| compound | space group | method | result |
|---|---|---|---|
| LaY2Cu | P4mm | r2SCAN | reflectance at a wavelength of 450 nm 49 %; reflectance at a wavelength of 550 nm 53 %; reflectance at a wavelength of 633 nm 57 %; reflectance at a wavelength of 650 nm 58 % |
| Li5PuO6 | #12 | r2SCAN | effective hole mass m_h parallel to [10−1] 0.98 m₀; m_h* along b 4.0 m₀; effective hole mass m_h parallel to [101] 5.0 m₀ |
| Sc2AgAl3 | #69 | r2SCAN | shear modulus μ 62.2 GPa; tensile modulus 152 GPa; Poisson's ratio 0.22; density ρ 4.16 g/cm3; hydrostatic bulk modulus 88.4 GPa; universal anisotropy 0.20 |
| Ag9Au2Sn | #123 | r2SCAN | imaginary dielectric function ε_2 (interband only) at 3 eV 3.4; imaginary dielectric function ε_2 (interband only) at 5 eV 4.0 |